First-principles data

1. Pb3Sn2S4Se (space group I4mm): HISS+SOC (remark: doubtful: the gap is so narrow that the bands may be crossed or inverted) calculated smallest direct gap 0.082 eV
2. YScCu2O4 (space group P-3m1): r²SCAN+rVV10 calculated smallest direct gap 2.681 eV
3. antiferroelectric potassium cyanide, (001) facet, 15.8 Å film: HSE06 hybrid DFT calculated smallest direct gap 6.593 eV
4. monoclinic Bi2Sb4SeTe8 (space group Cm, no. 8), isolated sheet, 2 layers: HSEsol calculated smallest direct gap 0.807 eV
5. monoclinic bismuth aluminum telluride BiAlTe3 (space group P21/m, no. 11): HSE06 hybrid DFT calculated smallest direct gap 0.592 eV, hole mass (harmonic mean over directions) 0.606 m_e
6. rhombohedral ordered Ga0.8Al0.2P0.6As0.4 (space group R3m, no. 160), (11-20) facet, 3.9 Å film: r²SCAN+SOC calculated smallest direct gap 2.332 eV
7. tetragonal AgLiO4S (space group I-4, no. 82), (100) facet, 5.1 Å film: HSE06 hybrid DFT calculated smallest direct gap 4.749 eV
8. tetragonal Al2Ga3N2P3 (space group I-4m2, no. 119), (100) facet, 5.4 Å film: HSE06 hybrid DFT (remark: doubtful: the cells may differ in a second way, such as a distortion that only some of them made, so their differences needn't come from the stated change) calculated smallest direct gap 0.668 eV